First-principles data

the reaction SiF2I* → SiF2* + I* on Si-terminated MnP-type RhSi(011) (axes b < a < c) by r2SCAN+rVV10//rev-vdW-DF2 (remark: not checked against measurements) -> reaction energy (each species adsorbed separately) -0.44 eV
a-Al2O3 with F coverage of 7.2 nm⁻², surface Al atom (bonded to F and 3 O; 1.6 Å below the adsorbate-free surface's top heavy atom) beside intact adsorbed NH3, surface coverage 0.90 nm⁻² by r2SCAN ΔSCF on r2SCAN+rVV10 geometries (remark: its lab check passed, but had no case like this; one small patch, and a learned potential made the glass; the surface is metastable, as it has a lower form; its calibration, in a metal, may not carry over; a bond of the surface opens) -> core-level Al 2p3/2 binding energy (from the vacuum level of the adsorbate-free surface, calibrated to one measured line) 81.08 eV
the (010) surface of non-polar orthorhombic (Pbcn) HfO2, with water at a chemical potential of -1.0 eV from a free molecule's energy at 0 K, lowest termination found by r2SCAN+rVV10 (remark: not checked against measurements) -> surface energy 1.74 J/m², water coverage 0 H2O per nm²
the gas-phase dissociative electron attachment e⁻ + Al(OH) → Al + OH⁻ by CCSD(T)//ωB97X-D3(BJ) (remark: not checked against measurements) -> thermochemical threshold energy at 0 K 3.84 eV
amorphous In-Ga-Zn oxide (In:Ga:Zn = 2:1:3), 12 non-hydroxyl O atoms (those within 4 Å of the defect) at interstitial H (charge +1; as a hydroxyl; nearest metals Zn at 2.3 Å, In at 2.3 Å, Zn at 2.4 Å, Ga at 2.7 Å and Zn at 3.0 Å) by r²SCAN (remark: not checked against measurements; a learned potential made the glass; without the cell's charged background, about 0.2 eV higher per unit of positive charge) -> mean initial-state O 1s binding-energy shift (relative to the same atoms without the defect) 0.18 eV
gas-phase dissociation HfCl3(NHMe) → HfCl3 + NHMe by B2GP-PLYP-D3(BJ)//ωB97X-D3(BJ) (remark: not checked against measurements) -> bond dissociation energy at 0 K 4.49 eV
amorphous Ga-Zn mixed oxide with a molar Ga-to-Zn ratio of 1:5, Zn atom (bonded to 4 O; 3.74 Å from the defect) at an O vacancy (charge +2; the missing O was bonded to 4 Zn; nearest metals Zn at 2.4 Å, Zn at 2.5 Å, Zn at 2.5 Å, Zn at 2.7 Å and Zn at 3.6 Å) by LAK on r2SCAN geometries (remark: such values missed their lab check; a learned potential made the glass) -> quadrupole coupling C_Q of ⁶⁷Zn -23.7 MHz
gas-phase reaction LaCp2(OEt) → LaCp2 + OEt by PBE0-D3(BJ) (remark: not checked against measurements) -> bond dissociation enthalpy at 298 K 445.0 kJ/mol, reaction entropy at 298 K and 1 bar 151 J/(mol K)
amorphous Ga-Zn mixed oxide with a molar Ga-to-Zn ratio of 1:2, Zn atom (bonded to 4 O; 2.94 Å from the defect) at an O vacancy holding two H (charge +2; as one H on metal and a hydroxyl; the missing O was bonded to 1 Ga and 3 Zn; nearest metals Ga at 1.9 Å, Zn at 1.9 Å, Zn at 2.1 Å, Zn at 2.8 Å and Zn at 3.3 Å) by LAK on r2SCAN geometries (remark: such values missed their lab check; a learned potential made the glass) -> quadrupole coupling C_Q of ⁶⁷Zn -32.7 MHz
GaF3 (bulk) (R-3c), etch reaction GaF3(s) + H(Me2amd)(g) → GaF2(Me2amd)(g) + HF(g) (Me2amd = N,N'-dimethylacetamidinate) by HSE06-D3(BJ)//r2SCAN+rVV10 (remark: only r2SCAN+rVV10 has a lab check's verdict) -> overall reaction energy per atom removed 1.76 eV
P at the Σ5 (001) twist grain boundary in bcc Mo, areal solute density 1/0.99 nm⁻² by r²SCAN (remark: not checked against measurements) -> free-surface segregation energy from a substitutional site in bulk Mo (negative if bound) (solute at its most stable site on either fracture surface) -3.81 eV
Ru (P63/mmc), cleavage through a sheet of interstitial H in the (0001) plane, 31.58 H per nm² or 2 per primitive cell of the plane, neutral cell, cut between atomic planes 2.13 Å apart by RPBE on rescaled r2SCAN geometries (remark: not checked against measurements) -> relaxed work of separation (both faces together) 0.384 J/m²
phosphosilicate glass (PSG) with P:Si = 1:8 (Si32P4O74 model), reaction P-O + H2 → P-H + H-O of one molecule with one P-O bond, at one 1.57 Å bond picked as typical, with the attacked P bonded to 4 O, and the leaving O to 1 P and 1 Si at an angle of 153° to the bond, before the molecule comes by r2SCAN+rVV10 (remark: the glass is a bond-switching model) -> Bader charge of the attacked P 3.78 e, Bader charge of the leaving O -1.61 e
β-silicon nitride, oxygen-silicon pair (O_N–Si_N), charge -2, C1 symmetry, atom: the defect's O, with 2 Si as neighbours by r²SCAN -> single-atom (Einstein) wavenumber (stiffest axis, with all other atoms held) 951 cm-1, single-atom (Einstein) wavenumber (middle axis, with all other atoms held) 529 cm-1, single-atom (Einstein) wavenumber (softest axis, with all other atoms held) 401 cm-1
otherwise H-terminated Si0.25Ge0.75(001)-(2×1), coherently strained to Si (−3.0% strain), reaction SiHCl3(g) → SiHCl2* + Cl* (dissociative adsorption) at the two atoms of one dimer (bare Si and bare Si), lateral cell area of 2.36 nm² by transition-state theory on HSE06-D3(BJ)//r2SCAN+rVV10 with a ωB97M-V cluster correction (remark: r2SCAN+rVV10 missed its lab check on barriers; a barrierless path may exist; one random arrangement of the alloy) -> log10 of the rate of crossing the barrier in s⁻¹ (from the gas at 1 Torr, per free site, 300 °C) 2.8, log10 of the rate of crossing the barrier in s⁻¹ (from the gas at 1 Torr, per free site, 400 °C) 2.6, log10 of the rate of crossing the barrier in s⁻¹ (from the gas at 1 Torr, per free site, 500 °C) 2.4, log10 of the rate constant of crossing the barrier in s⁻¹ (from the adsorbed state, 300 °C) 9.4, log10 of the rate constant of crossing the barrier in s⁻¹ (from the adsorbed state, 400 °C) 9.8, log10 of the rate constant of crossing the barrier in s⁻¹ (from the adsorbed state, 500 °C) 10.0
amorphous 3:1:2 indium-gallium-zinc oxide, In atom (neighbours O at 2.03, 2.05, 2.17, 2.19 and 2.43 Å; H at 2.31 Å; nearest metal Zn at 2.91 Å; 2.31 Å from the defect) at interstitial H (charge 0; as H on metal; nearest metals Zn at 1.8 Å, In at 2.3 Å, In at 2.8 Å, Zn at 3.0 Å and Ga at 3.1 Å) by r²SCAN (remark: a learned potential made the glass; the structure isn't a minimum in HSE06; this method's Ga and In couplings were 30 to 70% too small in two measured radicals; the isotropic part lacks core polarization; this form is never the stable one in HSE06) -> isotropic ¹¹⁵In hyperfine coupling -143 MHz, principal ¹¹⁵In hyperfine value (smallest in size) -133 MHz, principal ¹¹⁵In hyperfine value (middle in size) -146 MHz, principal ¹¹⁵In hyperfine value (largest in size) -150 MHz
Ge (Fd-3m), in biaxial tension in (110), equal strains in the plane, free along its normal by GGA-PBEsol (remark: not checked against measurements) -> ideal biaxial strength (first peak of the true stress) 11.1 GPa, engineering biaxial strain at the peak stress 14 %
adlayer of Cp on Si-terminated C49-TiSi2(021) (axes a < c < b), lateral cell area: 1.9 nm² by rev-vdW-DF2 (remark: not checked against measurements) -> mean formation energy per adsorbate (3.7 per nm², against CH4(g) and H2(g)) 5.53 eV, mean formation energy per adsorbate (4.2 per nm², against CH4(g) and H2(g)) 5.61 eV, mean formation energy per adsorbate (4.7 per nm², against CH4(g) and H2(g)) 5.80 eV, mean formation energy per adsorbate (5.3 per nm², against CH4(g) and H2(g)) 5.95 eV
In–O bond cleavage in In(OH)F(H2O)-OIn(OH)2(H2O) (a cluster model of In2O3) by H2O2 in aqueous solution with the reagent's O–O bond left intact, 3 additional explicit waters, etchant concentration 1 mol/L, via initial coordination of the entering group to the metal by LC-ωPBE-D3(BJ)/SMD//B3LYP-D4 (remark: this method missed its lab check; in ωB97M-V/SMD it lies below a neighboring minimum, so is no barrier from that side; includes the metal's uptake of water; the metal may hold too few waters; forms with a further bridge, which can be much lower, were left out) -> Gibbs energy of the second transition state relative to the separated reactants (H transfer, 25 °C) -35.7 kJ/mol
Si–H bond-breaking reaction of silicon with HF in aqueous media (cluster model: Si(SiH3)3–H), 1 M etchant, +3 explicit H2O, direct reaction, no adduct formed by ωB97M-V/SMD//B3LYP-D4 (remark: this method missed its lab check) -> gas-phase electronic part of the Gibbs energy barrier at 25 °C 90.3 kJ/mol, continuum solvation part of the Gibbs energy barrier at 25 °C -30.5 kJ/mol, zero-point part of the Gibbs energy barrier at 25 °C -4.1 kJ/mol, thermal enthalpy part of the Gibbs energy barrier at 25 °C 0.9 kJ/mol, entropic (-TΔS) part of the Gibbs energy barrier at 25 °C 49.7 kJ/mol
Cu in place of one Ir atom 1.8 Å below the Ir(100) surface by rev-vdW-DF2 (remark: the real surface reconstructs, unlike this one) -> height of Cu above the clean surface's top atoms -1.92 Å, displacement of Cu from the lattice site 0.10 Å, distance from Cu to the nearest Ir 2.66 Å, Bader charge of Cu 0.36 e, largest displacement of a host atom 0.06 Å
pristine bixbyite-type In2O3(111), C atom (in C5H7O2; bonded to 3 H and C; one of 2 alike) of reacted acetylacetone (enol) (split into C5H7O2 (on In) and H (on O)), surface coverage 0.56 nm⁻² by PBEsol ΔSCF on r2SCAN+rVV10 geometries (remark: not checked against measurements; other products may be lower) -> core-level C 1s binding-energy shift (relative to C bonded to 3 H and C in gaseous Hacac, 1.49 Å from its heavy neighbour) -1.01 eV
amorphous In-Ga-Zn oxide (In:Ga:Zn = 2:2:1), O atom (bonded to 2 In and 1 Zn at 1.97 to 2.15 Å), defect-free, quenched sample 3 by r2SCAN with semicore states (remark: such values missed their lab check; a learned potential made the glass) -> quadrupole coupling C_Q of ¹⁷O 4.10 MHz
cubic silicon carbide (SiC) (F-43m), (111) cleavage, cleavage between adjacent Si and C planes spaced 1.89 Å apart by r2SCAN+rVV10 on r2SCAN geometries (remark: not checked against measurements; may depend on the slab's thickness) -> relaxed work of separation (both faces together, in the 1×1 cell) 7.40 J/m², rigid work of separation (both faces together, unrelaxed) 7.93 J/m²
gaseous HOCO, name: hydroxyformyl radical by CCSD(T)//ωB97X-D3(BJ) -> adiabatic ionization energy 8.00 eV, adiabatic electron affinity 1.51 eV
insertion reaction BCl3 + SiCl2 → BCl2SiCl3 in the gas phase by ωB97M-V//ωB97X-D3(BJ) -> reaction enthalpy at 298 K -134.1 kJ/mol, Gibbs energy of reaction at 100 °C and 1 bar -74.4 kJ/mol, Gibbs energy of reaction at 200 °C and 1 bar -57.6 kJ/mol, Gibbs energy of reaction at 300 °C and 1 bar -40.8 kJ/mol, Gibbs energy of reaction at 400 °C and 1 bar -24.1 kJ/mol
the fourth transition state in the aqueous cleavage of the Si-N bond of Si(NH2)2(OH)-NHSiH3 (a cluster model of silicon nitride) by acetic acid, 3 further explicit waters, etchant at 1 mol/L, associative path; at this point: Si-O forms by B3LYP-D4/C-PCM -> Si-N distance (bond to the leaving group) 1.752 Å, magnitude of the imaginary frequency 88 cm-1, Si-O distance (forming bond) 2.608 Å, angle between the forming bond and the bond to the leaving group 77 degrees
cubic indium phosphide (InP) (F-43m), under uniaxial tension along [221], all other stress components relaxed by r²SCAN -> lowest phonon frequency (over a small supercell's wavevectors without the translations, negative if imaginary, at 17.5% tensile strain) 1.68 THz
gaseous SiCl(NMe2), name: chloro(dimethylamido)silicon by ωB97X-D3(BJ) -> Hirshfeld charge on the Si atom 0.22 e, Hirshfeld charge on the Cl atom -0.17 e, Hirshfeld charge on the dimethylamido ligand -0.05 e
amorphous 2:1:1 indium-gallium-zinc oxide, O atom (of a hydroxyl; neighbours Zn at 1.97 Å (which has 4 O), In at 2.23 Å (6 O), In at 2.30 Å (5 O); H at 0.987 Å; 0.99 Å from the defect) at interstitial H (charge -1; as a hydroxyl; nearest metals Zn at 2.5 Å, Ga at 2.8 Å, In at 2.8 Å, In at 3.0 Å and In at 3.0 Å) by r2SCAN ΔSCF (remark: a learned potential made the glass; it may ionize in a larger cell; metals trap two of the electrons, and in HSE06 such forms are almost never as stable as charge +1; without the cell's charged background, about 0.2 eV higher per unit of positive charge) -> core-level O 1s binding-energy shift (relative to its element's mean in the defect-free film) 0.64 eV
gas-phase reaction GaBr3(SMe2) → GaBr3 + Me2S by a collision-limit estimate on ωB97M-V//PBE0-D3(BJ) (remark: not checked against measurements) -> log10 of an upper bound on the high-pressure rate constant in s⁻¹ (200 °C) 6.6, log10 of an upper bound on the high-pressure rate constant in s⁻¹ (300 °C) 8.6, log10 of an upper bound on the high-pressure rate constant in s⁻¹ (400 °C) 10.1
(0001) face of alpha-quartz SiO2 bearing 9.7 geminal silanols per square nanometer, etch step (*O)2SiF2 + CH2F2(g) → (*O)SiF3 + *OCH2F (CH2F2 breaking the Si-O back bond), 1.44 nm² slab model by r2SCAN+rVV10 (remark: charges from the smooth valence density) -> Bader charge of the reacting O atom at the transition state -1.51 e, Bader charge of the reacting Si atom at the transition state 3.29 e, Bader charge of the reacting C atom at the transition state 0.75 e, Bader charge of the reacting F atom at the transition state -0.83 e